DFT results

DFT (r2SCAN) gives the (110) surface plane of Ba<sub>5</sub>Ir<sub>2</sub>O<sub>10</sub> [C222<sub>1</sub>] (outermost layer half a layer of Ba<sub>4</sub>O<sub>2</sub>, subsurface O) a mean of the two principal surface stresses (tension positive) of 0.3 N/m.
DFT (r2SCAN) predicts that the (10-11) surface plane of C40 NbSi<sub>2</sub> [P6<sub>2</sub>22] (outermost layer half a layer of Si, subsurface Si) has a mean of the two principal surface stresses (tension positive) of 1.9 N/m.